Computed values

formula, space group, case, theory, remark, result, experimental value
InGaZnO4 in a low-density amorphous state at 5.53 g/cm³, -, "O atom (bonded to 3 In; to 3 In and 1 Ga without the defect; 2.94 Å from the defect) at an O vacancy (charge +2; the missing O was bonded to 2 In and 1 Ga; nearest metals In at 2.5 Å, Ga at 3.0 Å, In at 3.0 Å, Zn at 3.1 Å and In at 3.3 Å)", HSE06 on r²SCAN geometries, such values missed their lab check; a learned potential made the glass, ¹⁷O quadrupolar coupling constant C_Q -4.12 MHz, -
"thermal IrSi ALD on IrSi(011) (Si termination, b < a < c) with IrCp(CO)2 precursor followed by SiH4 co-reactant", -, "doses: 10 Pa for 2 s then 100 Pa for 10 s, with 5 s purges", a mean-field microkinetic model on optB88-vdW//rev-vdW-DF2 (worse than guessing on published processes), "this model missed its lab check; growth from the precursor alone may be false; the precursor already loosens a ligand as it lands; the model has no sink for the precursor's carbon, so any that stays limits growth; self-limited growth, off the film's composition, with solid SiC favoured", "net GPC (Ir, 300 °C) 3.4 atoms/nm²; net GPC (Si, 300 °C) 5.6 atoms/nm²", -
"Mo(110) surface carrying 14.3 adsorbed bromine atoms per nm², with no termination before adsorption", -, "removal of one surface atom as MoBr5(g), surface unit cell of 0.84 nm²", r²SCAN+rVV10, "not checked against measurements; a rebuilt layer, which a real surface needn't reach; an upper bound", "ΔE_rem (minimum over sites found, any ligands supplied by the surface) -0.20 eV", -
"hydroxylated monoclinic ZrO2(-111), with 4.5 bridging OH per nm²", -, "reaction O-H* + HfI4 → O-HfI3* + HI, 1.33 nm² cell, gas at 10 Pa", transition-state theory on r²SCAN+rVV10, this method missed its lab check on sticking probabilities; a lower path may exist; includes a rearrangement of the surface; other bonds change too, "kB T² d ln k/dT for the reaction from the adsorbed state at 250 °C 1.12 eV; base-10 logarithm of the Arrhenius A factor for reaction from the adsorbed precursor state in s⁻¹ at 250 °C 13.2; log10 k_fwd (k_fwd in s⁻¹, adsorbed reactant) at 250 °C 2.4", -
gas-phase dissociative ionization e⁻ + AlMe(NH2) → Al(NH2)⁺ + CH3 + 2 e⁻, -, -, B2GP-PLYP-D3(BJ)//ωB97X-D3(BJ), not checked against measurements, 0 K thermochemical threshold energy 9.98 eV, -
(1 1 1) dinickel silicide surface, "Pnma, No. 62", "outer planes as cut: Ni/Ni/Ni/Ni at depths of 0.0/0.2/0.3/0.4 Å, axes: 5.0 × 3.7 × 7.0 Å", rev-vdW-DF2, not checked against measurements, workfunction 5.0 eV, Ni2Si (Pnma): work function 4.94 eV
amorphous indium-zinc oxide (1:2 In:Zn), -, "O atom (bonded to 2 In and 3 Zn at 2.11 to 2.25 Å), quenched, defect-free, sample ID 1", LAK on r²SCAN geometries, such values missed their lab check; a learned potential made the glass, ¹⁷O quadrupolar coupling constant C_Q 2.33 MHz, -
the aqueous cleavage of the W-O bond of WO2(OH)-OWO2OH (a cluster model of WO3) by H2PO4⁻, -, "3 further explicit waters, etchant at 1 mol/L, a path on which the metal first binds the new group", ωB97M-V/SMD//B3LYP-D4, "this method missed its lab check; includes the metal's uptake of water; the metal may hold too few waters; forms with a further bridge, which can be much lower, were left out", "reactant-complex free energy at 25 °C, referenced to the free reactants -26.3 kJ/mol; G(intermediate) − G(separated reactants) at 25 °C (bond intact, new non-aqua ligand on the metal) -70.5 kJ/mol; G(TS2) − G(separated reactants) for the W–O bond-breaking step at 25 °C -28.1 kJ/mol; free energy of the product complex with respect to the isolated reactants at 25 °C -33.4 kJ/mol", -
Pca2_1 HfO2 (001) slab in vacuum (4 cation layers), -, "polar axis along c, clean surfaces, labeled by the as-cut polarization", r²SCAN+rVV10, "not checked against measurements; the film left that phase as it relaxed, and what it became depends on the search", slab energy in excess of the bulk crystal divided by the total area of both surfaces 1.956 J/m²; ΔE_tot w.r.t. the bulk P21/c phase 844.3 meV per cation; vacuum level on the side the polarization points toward minus that on the opposite side 0.00 eV, -
GaN (P63mc) with Si on 6.25% of the N sites (2.7×10²¹ cm⁻³), -, "periodic array of neutral dopants, at the undoped r2SCAN lattice, site symmetry 3m", r2SCAN, not checked against measurements, average Si nearest-neighbor distance 2.187 angstrom; shortest nearest-neighbour bond length at the silicon atom 2.183 angstrom; maximum Si–ligand bond length 2.188 angstrom; Si offset from the regular lattice position 0.12 angstrom; mean undoped-host bond length at the substitution site 1.948 angstrom, -
CuAu-I Ga0.5Al0.5As, -, "F-for-As substitution (F_As), chemically ordered alloy, growth conditions giving the lowest formation energy, Δμ(F) = -5.05 eV, Δμ(As) = -0.9 eV with respect to elemental F and As", r²SCAN with HSE06 band edges, not checked against measurements, E_form at the VBM (q = +2) 1.35 eV; E_form at the VBM (q = +1) 2.14 eV; E_form at the VBM (q = 0) 2.68 eV; E_form at the VBM (q = -1) 4.25 eV; E_form at the VBM (q = -2) 5.65 eV; defect formation enthalpy with the Fermi energy at midgap 2.68 eV, -
gaseous AlH3(SMe2), -, name: (dimethyl sulfide)trihydridoaluminium, ωB97M-V//ωB97X-D3(BJ), -, S 3p contribution to the orbital occupied by the extra electron in the fragmented anion 81 %; H 1s contribution to the orbital occupied by the extra electron in the fragmented anion 18 %; spatial extent (rms radius) of the excess-electron orbital in the fragmented anion 1.8 angstrom, -
surface reaction cyclo[C(CHCH)CHCHCHCHCH](ads) → cyclo[C(CHCH)CCHCHCHCH](ads) + H(ads) on Ru(10-15), -, -, rev-vdW-DF2, this method missed its lab check, "ETS − EIS, with the adsorbed reactant as initial state 0.75 eV", -
gas-phase dissociative ionization e⁻ + BMeI → BI + CH3⁺ + 2 e⁻, -, -, r²SCAN-D4//ωB97X-D3(BJ), not checked against measurements, 0 K thermochemical threshold energy 13.33 eV, -
amorphous indium gallium zinc oxide with an atomic ratio of In:Ga:Zn = 1:1:2, -, "In atom (bonded to 5 O; 3.50 Å from the defect) at interstitial H (charge -1; as a hydroxyl; nearest metals Zn at 2.4 Å, Zn at 2.5 Å, In at 2.7 Å, Zn at 2.8 Å and Zn at 3.3 Å)", r2SCAN, "not checked against measurements; a learned potential made the glass; metals trap two of the electrons, and in HSE06 such forms are almost never as stable as charge +1; includes a lasting rearrangement of the glass; without the cell's charged background, about 0.2 eV higher per unit of positive charge; with the core hole its sign may differ", "ΔEB(In 1s, initial state) with respect to the pristine-film In average 0.16 eV; In 1s BE shift (initial state only, same atom, defective minus pristine) 0.05 eV", -
R3m-phase InGaZnO4 doped on the Ga site at Si/(Si + Ga) = 25 at.% (3.1×10²¹ Si atoms/cm³), -, "periodically doped crystal, Ga and Zn segregated by layer, neutral dopants, cell held at the pristine r2SCAN size and shape, no spin-orbit interaction", LAK on r²SCAN geometries, the same calculation in HSE06 missed its lab check; the Fermi level is uncertain, EF − E_VBM 3.851 eV; absorption-edge blueshift 1.878 eV, -
amorphous silicon oxyfluoride (SiOF) whose F atomic fraction is 7% (represented by Si36F8O68), -, "one He atom, site of lowest insertion energy in one supercell, nearest atom of the unperturbed glass 3.01 Å from its center, tightest contact He–F 3.01 Å", rev-vdW-DF2 on r²SCAN+rVV10 geometries, not checked against measurements; the glass is a bond-switching model, "insertion energy (from the gas phase, negative when bound) -0.06 eV", -
hydroxylated α-Al2O3(0001) (15.3 bridging OH/nm²), -, "C atom (in C4H12NSi; bonded to 3 H and Si; one of 2 alike) of the adsorbed product of the step O-H* + SiMe2(NMe2)2 → O-SiMe2(NMe2)* + HNMe2, 0.73 nm⁻² coverage", r²SCAN ΔSCF on r²SCAN+rVV10 geometries, "its lab check passed, but had no case like this; the product may have lower forms", "C 1s BE (vs. E_vac of the adsorbate-free surface, one-point calibration to experiment) 288.66 eV", -
wurtzite ZnO co-doped with Li (4.17% of cation sites) and Sc (4.17% of cation sites), -, "0 GPa, Zn44Li2Sc2O48 quasirandom supercell, single configuration", r²SCAN+rVV10, -, "O effective coordination number 4.0; d_mean(O), bond length 1.968 angstrom", -
cubic yttrium oxide, "Ia-3, No. 206", "Ir-for-Y substitution (Ir_Y), site 8a, first coordination shell 6 × O, average site–O distance 2.28 Å", HSE06, -, "E_ZPL (electron capture, initial charge +1) 3.08 eV; structural relaxation energy after a defect of charge +1 captures an electron 0.99 eV; average phonon energy ⟨ħω⟩ for electron trapping at a defect of charge +1 70 meV; Huang–Rhys factor (lower bound) for electron capture in the +1 charge state 14.2; classical NMP barrier (e⁻ capture, initial charge state +1) 1.09 eV; luminescence band maximum for radiative capture of an electron by the defect with charge +1 2.08 eV", -
rutile TiO2 with 1 Zn for Ti and 1 O vacancy in 8 formula units, -, "lowest arrangement found, stress-free, space group Cm, the ideal rutile cell's axes a ≤ b", PBEsol, "not checked against measurements; the cell is polar, so this may be a frozen ferroelectric's response; undoped rutile TiO2 comes out much too soft; includes local shifts around the defects", ionic polarization P_ion (nominal charges) 18.0 μC cm⁻², -
F-covered Si(001)-2×1, -, "reaction H2(g) + F* → H* + HF(g) (exchange with a surface group; the two bonds swap partners) at a surface Si atom, surface cell area 2.36 nm²", transition-state theory on RPBE//r²SCAN+rVV10, not checked against measurements, "log rate (base 10, s⁻¹ per free site) with the gas at 1 Torr as the initial state, at 400 °C -12.0; log rate (base 10, s⁻¹ per free site) with the gas at 1 Torr as the initial state, at 600 °C -8.3; log rate (base 10, s⁻¹ per free site) with the gas at 1 Torr as the initial state, at 800 °C -5.9; log rate (base 10, s⁻¹ per free site) with the gas at 1 Torr as the initial state, at 1000 °C -4.3", -
polar orthorhombic (Pca21) ZrO2 with Y on 6.25% of the cation sites and compensating vacancies on 1.56% of the O sites, -, "(111) film at -2% biaxial strain, one quasi-random Zr30Y2O63 cell, single domain, axis 1 the long one and 3 along the polarization as counted from fluorite", r²SCAN+rVV10, not checked against measurements, piezoelectric constant e33 -2.05 C/m²; piezoelectric constant e31 -0.77 C/m²; piezoelectric constant e32 -1.99 C/m²; piezoelectric constant e15 -0.07 C/m²; piezoelectric constant e24 0.78 C/m², -
hexagonal boron nitride, -, Cr in an interstitial position (Cr_i), DD-RSH-CAM, -, "nearest-neighbour distance dNN of Cr (neighbour: N), charge +2 2.22 angstrom; nearest-neighbour distance dNN of Cr (neighbour: N), charge +1 2.25 angstrom; nearest-neighbour distance dNN of Cr (neighbour: B), charge 0 2.28 angstrom; nearest-neighbour distance dNN of Cr (neighbour: B), charge -1 2.23 angstrom", -
"P21/c HfO2 with 3.12% of the cations replaced by Ba, charge-balanced by O vacancies at 1.56% site concentration", -, "+1% biaxial strain relative to the polar phase's (111) plane, lowest-energy orientation for this phase, one Hf31BaO63 SQS cell", r²SCAN+rVV10, -, crystal density 10.495 g cm⁻³; effective polar phonon frequency 335 cm^-1, -
O diffusion along the Σ5 (001) twist grain boundary in fcc Rh, -, -, r2SCAN, this method missed its lab check, Em of interstitial O along [310] 1.21 eV; Em of interstitial O along [-130] 1.21 eV, -
monoclinic gallium oxide, -, "Be-for-Ga substitution (Be_Ga), q = -1, 4-fold coordinated Ga site, host Ga–O bond lengths 1.84–1.87 Å", r2SCAN, "such values missed their lab check, which had only other elements", "initial-state Ga 2p core-level binding-energy shift relative to the perfect crystal, averaged over 2 atoms 2.9 Å from the defect center -0.43 eV; initial-state Ga 2p core-level binding-energy shift relative to the perfect crystal, averaged over 4 atoms 3.2 Å from the defect center -0.34 eV; initial-state Ga 2p core-level shift ΔEB with respect to the perfect crystal for the atom at 3.3 Å from the defect centre -0.39 eV; initial-state Ga 2p core-level binding-energy shift relative to the perfect crystal, averaged over 2 atoms 3.4 Å from the defect center -0.41 eV", -
gaseous RuS, -, name: ruthenium monosulfide, ωB97X-D3(BJ), -, energy of zero-point vibrations 0.033 eV; harmonic vibrational wavenumber 540 cm^-1, -
amorphous Si3N4 with 4.3 NH2 and 4.3 NH per nm², -, "reaction N-H* + SiH3(NSi2H6) → N-SiH3* + disilazane, 1.16 nm² cell, gas at 10 Pa", transition-state theory on r²SCAN+rVV10, this method missed its lab check on sticking probabilities; its edge-sharing tetrahedra may be unusually reactive; one patch of a glass that a learned potential made; the slab has a lower form; with estimated vibrations, "log10 of the net rate per site in s⁻¹ at 150 °C, for this reaction in the absence of competing ones -5.3; log10 of the net rate per site in s⁻¹ at 250 °C, for this reaction in the absence of competing ones -4.5; log10 of the net rate per site in s⁻¹ at 350 °C, for this reaction in the absence of competing ones -4.0; log10 of the net rate per site in s⁻¹ at 450 °C, for this reaction in the absence of competing ones -3.6", -
"wurtzite CoO(0001) with 5.7 bridging OH per nm² (a model of cobalt's native oxide), carrying the product of MoCl5 → MoCl4* + Cl*", -, "reaction MoCl4* + H2 → MoHCl3* + HCl, 10 Pa gas pressure, 1.40 nm² cell", transition-state theory on r²SCAN+rVV10, not checked against measurements; a lower path may exist; a spin crossing wasn't calculated; the precursor's own reaction is doubtful, "kB T² d ln k/dT for the reaction from the adsorbed state at 250 °C 1.06 eV; base-10 logarithm of the Arrhenius A factor for reaction from the adsorbed precursor state in s⁻¹ at 250 °C 12.7; log10 k_fwd (k_fwd in s⁻¹, adsorbed reactant) at 250 °C 2.5; base-10 logarithm of the reactive sticking coefficient, 250 °C -12.3", -
amorphous SiO2 with 4.1 OH/nm², -, "reaction O-[C4H12NSi]* + Hf(MeCp)2Me(OMe) → O-Hf(MeCp)2(OMe)* + [C4H12NSi]Me (Hf(MeCp)2Me(OMe) = methoxo(methyl)bis(methylcyclopentadienyl)hafnium) at a full inhibitor layer of bis(dimethylamino)dimethylsilane (bound by SiMe2(NMe2)2 + H* → SiC4H12N* + C2H7N; 2.1 per nm²), less one molecule per cell,, 10 Pa gas pressure, 1.45 nm² cell", transition-state theory on optB88-vdW//r²SCAN+rVV10, "not checked against measurements; a higher saddle may lie on the way; from a constrained structure, not a true saddle; one patch of a glass that a learned potential made; the reference layer relaxed to a lower form; the slab has a lower form; with estimated vibrations", "log10 of the net rate per site in s⁻¹ at 150 °C, for this reaction in the absence of competing ones -26.0; log10 of the net rate per site in s⁻¹ at 250 °C, for this reaction in the absence of competing ones -21.8; log10 of the net rate per site in s⁻¹ at 350 °C, for this reaction in the absence of competing ones -18.9", -
MgO, Fm-3m, "vacancy of Mg next to a vacancy of Mg, in its lowest form at each charge", DD-r²SCAN, the supercell may bias an open shell's anisotropy; not checked against measurements, "lowest principal elastic dipole moment at charge -2 and EF = Ev (positive sign: defect expands the lattice) 3.4 eV; middle eigenvalue of the elastic dipole tensor, charge state -2, EF at the valence band maximum (positive for lattice expansion) 8.6 eV; largest principal value of the elastic dipole tensor in charge state -2 with the Fermi level at the VBM (positive for lattice expansion) 11.2 eV", -